compound, symmetry, system, functional, work function [eV]
Ge1 Mn2 V1, Fm-3m, "(111) face, terminated by Mn over Ge", r2SCAN meta-GGA, 3.27
C15 HfZn2, -, "(111) face, terminated by Hf over Zn", r2SCAN meta-GGA, 3.71
Co1 Ga1 Zr1, P-62m, "(11-20) face, terminated by 2 Ga over 3 Co", r2SCAN meta-GGA, 4.29
Co1 Ge2, Cmce, "(110) face, terminated by Ge over Co", r2SCAN meta-GGA, 4.64